Calculated properties

With SCAN, we obtain for the (010) surface of TaNbO₅ (space group P2₁/m) (film 9.6 angstroms in thickness) an electron affinity χ of 4.06 eV.
Calculations on TaNbCo₂ (space group P2₁/m) with LDA yield a N(E) within ~0.2 eV of E_F of 0.659 states/eV per atom.
With HSEsol, we obtain for the (100) surface of MgNiO3 (space group Pnma) (7.7 Å film) (remark: doubtful: this k-mesh is coarse for a metal) a VBM depth below vacuum of 7.34 eV.
Calculations on Zn-site Al (AlZn) (site 1 of 5) in HgZn₅Se₆ (space group P1) (1/20 substitution) with r²SCAN yield a ΔE_sub of 0.85 eV.
Calculations on In-site Y (YIn) in α-copper indium selenide (1/8 substitution) with r²SCAN yield a unit cell dimension a of 5.819 Å, a lattice parameter c of 11.74 Å, a mean dopant–neighbour distance over the 4 closest atoms of 2.726 Å and a volume change per atom of 1.039 %.
Calculations on a (10-10) film of Sc3IrGa2Al3 (about 12 Å thick (on the ordered crystal's own axes), with Si for the outermost Ga) with LDA yield an electron work function of 3.53 eV.
With r²SCAN, we obtain for the (010) surface of Y₂IrGe (space group P2₁/m) (film 8.2 angstroms in thickness) a N(E) within ~0.2 eV of E_F of 0.714 states/eV per atom.
With PBEsol+DMFT, we obtain for MgNb₃O₈ (space group Cm) a max. long-lived d moment (PM state) of 0.128 μB and a maximum instantaneous local moment of a d shell of 1.407 μB.
With PBEsol, we obtain for the (100) surface of ScPt₂Zn (space group I4̄m2) (film 7.6 angstroms in thickness) a N(E) within ~0.2 eV of E_F of 0.553 states/eV per atom.
With r2SCAN+D4, we obtain for a neutral Ba vacancy (VBa) in NaBa₄CuC₂O₁₀ (space group I4̄2m) (simulation box of 36 atoms) a total spin magnetic moment of the cell of 2 μB and a maximum local spin moment of 0.496 μB.
Calculations on a sheet of PtTeSe₄ (space group P1̄) (1L nanosheet) with HSEsol yield a VBM depth below vacuum of 5.66 eV.
Calculations on Fe₃Co₈Ni₂ (space group C2/m) with SCAN+rVV10 yield a N(E) within ~0.4 eV of E_F of 0.727 states/eV per atom, a spin polarization near the Fermi level of -62.67 % and a maximum local spin moment of 2.847 μB.